First-principles data

HSE06 hybrid DFT gives K₆Fe₂O₅ [Cm, monoclinic] (under uniaxial strain of +1.6% in the [001] direction) (remark: doubtful: the cell may not be fully relaxed) a unit-cell parameter a of 6.847 Å, a unit-cell edge length b of 11.45 Å, a ⟨d_NN⟩ of 2.234 Å, a shortest O–neighbor distance in the first coordination shell of 1.849 Å, a largest O–ligand distance in the first coordination shell of 1.890 Å and an average lateral strain of -0.540 %.